Calculated properties

We ran DFT-PBEsol on Co2Ni2GeSi (P4mm) and found that its second-order elastic constant C13 is 160.8 GPa, its second-order elastic constant C33 is 346.9 GPa, its second-order elastic constant C44 is 39.61 GPa, its maximum site-projected spin moment is 0.350 Bohr magnetons and its isotropic Poisson ratio (VRH) is 0.388.